* adsorbed SiH3CH3 on tetragonal MoSi2(112) (Si termination, 8.1 Cl/nm² preadsorbed), lateral cell area: 1.24 nm²: rev-vdW-DF2 (remark: the surface itself rearranges; the layer has a lower arrangement that the search missed; may include a further rebuilding of the surface) carbon–hydrogen bond length in the adsorbate 1.10 angstrom, carbon–silicon bond length in the adsorbate 1.88 angstrom, maximum Si-H bond length within the adsorbate 1.50 angstrom